Crystal  Space group  Theory  Remark  Polycrystalline transverse sound velocity [km/s]  Debye temperature (elastic) [K]
orthorhombic Cd2ZnSeTe2  Cmc21, No. 36  PBEsol  -  1.711  184.5
monoclinic MgLi2SiSeS3  Cm, No. 8  PBEsol  -  2.675  326.1
orthorhombic NbW3C4  Fmm2, No. 42  PET-OMat-S (machine-learned potential)  -  4.216  627.9
cubic Sr2FeRuO6  Fm-3m, No. 225  HSE06  -  4.099  592.2
rhombohedral CoPd2PtSe6  R-3, No. 148  PBEsol  -  1.851  233.5
Rb2ScAlF4Cl4  I4/mmm  r²SCAN  -  3.141  376.1
monoclinic Co2NiPt3Cu8  C2, No. 5  EAM (force field)  -  2.082  306.5
Sc8Fe3RuPd4  I4/mmm  SevenNet-0 (machine-learned potential)  -  1.583  209.8
orthorhombic MgSc2In  Pmmm, No. 47  PBEsol  -  2.988  352.2
hexagonal HfTi2Te3  P-62c, No. 190  PET-OMat-S (machine-learned potential)  -  2.729  319.8
HfTi3Zr4O4  P3m1  PBEsol  -  3.564  487.7
monoclinic ZrTiAg8  C2/m, No. 12  SevenNet-l3i5 (machine-learned potential)  -  1.719  219.5
monoclinic La8Bi2AsP3Te2  C2/m, No. 12  HSE06  -  2.443  256.3
hexagonal MgNi2Te3  P6322, No. 182  WC  -  1.963  239.9
tetragonal VW3Pd2  P4mm, No. 99  r²SCAN  -  1.682  230.1
tetragonal Ta2NiPd11Al2  I4/mmm, No. 139  EAM (force field)  -  1.478  201.9
Mg2La2BiSbO  Cmcm  MACE-MPA-0 (machine-learned potential)  -  2.051  235.0
orthorhombic Hf2Zr4CoIn2  Amm2, No. 38  PET-OMat-S (machine-learned potential)  -  2.286  274.0
cubic Ru4Pd4SbAs3  P-43m, No. 215  r²SCAN  -  2.484  326.6
tetragonal Hf2CrIr  P4/mmm, No. 123  r²SCAN  -  2.232  289.1
triclinic Cd2ZnHg3S5Te  P1, No. 1  Stillinger-Weber (force field)  -  2.107  238.4
orthorhombic Y3Rh2ZnAu2  Ama2, No. 40  PET-OMAD-S (machine-learned potential)  -  1.928  237.8
orthorhombic Sc8AsP5S2  Immm, No. 71  PET-OMAD-S (machine-learned potential)  -  4.109  517.0
orthorhombic V4Ru8GaSi3  Pmmm, No. 47  MACE-MPA-0 (machine-learned potential)  -  3.541  499.2
monoclinic Ni2ZnSn3Pb  Cm, No. 8  MACE-MPA-0 (machine-learned potential)  -  1.847  223.2
Y2Pd12BiSb  I4/mmm  PET-OMAD-S (machine-learned potential)  -  2.255  295.9
MgGaAlSe2TeS  P1  PBEsol  -  2.111  236.9
monoclinic HgTlInPbBr4  Cm, No. 8  SevenNet-l3i5 (machine-learned potential)  doubtful: it relaxed to a cell whose proportions differ from the given one's by over 8%  0.739  70.78
Sc4Ni6Sn3Ge  Pm  MACE-MPA-0 (machine-learned potential)  -  2.727  356.1
cubic Pt12SnPb3  Im-3m, No. 229  PET-OMAD-S (machine-learned potential)  -  1.586  208.8
monoclinic Y2HoCs3Se6  C2/m, No. 12  PET-OMat-S+D3(BJ) (machine-learned potential)  -  2.081  217.5
monoclinic Fe4Si3Ge5  C2, No. 5  PBEsol  -  3.330  443.6